The (V_Ga–Sn_Ga) defect complex in wurtzite gallium(III) nitride (P6₃mc) (minimum-energy configuration at every charge state) was studied in HSE06 (remark: not checked against measurements), where its ε(-1/-2) − Ev equals 1.97 eV, its dε(-1/-2)/dP, referenced to the VBM equals 4 meV/GPa and its linear pressure coefficient of E_CBM − ε(-1/-2) equals 34 meV/GPa. the surface reaction cyclo[C(CHCH₂)CCHCHCH]* → cyclo[C(CHCH₂)CCCHCH]* + H* over the Al-terminated (100) plane of NiAl was studied in rev-vdW-DF2, where its length of the breaking C-H bond in the transition state equals 1.71 angstrom, its magnitude of the TS imaginary frequency with the slab atoms held fixed equals 1124 cm-1, its q_Bader(ads) at the TS equals -3.52 e and its ΔE_ZPE‡ for the forward reaction equals -0.19 eV.